Simulation summary

Cd3Pt4In [I4/mmm] was studied in optB86b-vdW, where its N(E) within ~0.2 eV of E_F equals 0.263 states/eV per atom.
Within GAM, cubic AsNi2 [Fm-3m, No. 225] is found to have a bulk modulus K of 128 GPa.
Within DFT (LDA), L12 MgPt3 (remark: without LO-TO splitting) is found to have a top zone-centre optical mode of 286 cm⁻¹.
Ti2NbAl2 [Amm2] (on the lattice of Ti2VAl2) was studied in DFT-HSE06, where its calculated VBM–CBM gap equals 0.00 eV.
tetragonal AgMg2Pd [P4/mmm, No. 123] was studied in DFT (LDA), where its calculated VBM–CBM gap equals 0.00 eV.
CuPtSb [F-43m] was studied in DFT-r2SCAN, where its E_f equals -0.25 eV/atom.
trigonal Cd2I6Mn [P-31m, No. 162] was studied in DFT-HSE06, where its calculated VBM–CBM gap equals 3.05 eV.
Within DFT-r2SCAN, IrB4 [R-3m] (on the lattice of NiB4) is found to have a ρ_0λ along c of 9.374 10⁻¹⁶ Ω m².
Within PET-MAD-S 1.6+D3(BJ) (machine-learned potential), monoclinic Bi2O7Te2 [C2/m, No. 12] (+1% strain applied along the [100] axis) is found to have an E_strain of 0.589 meV per atom and a uniaxial stress σ (positive in tension) of 1.165 GPa.
Within DFT-PBEsol, orthorhombic AgAuY [Cmcm, No. 63] (remark: without LO-TO splitting) is found to have a top zone-centre optical mode of 159 cm⁻¹.
monoclinic Pb2SSe2Sn2Te [Cm, No. 8] was studied in PET-OMAD-S (machine-learned potential) (remark: without LO-TO splitting), where its top zone-centre optical mode equals 165 cm⁻¹.
Within r2SCAN+D3(BJ), monoclinic HfS3TeZr [Cm, No. 8] (ε_biax = -1.5% in the (100) plane) is found to have a lowest optical phonon frequency at Γ (imaginary shown as negative) of 67.35 cm⁻¹.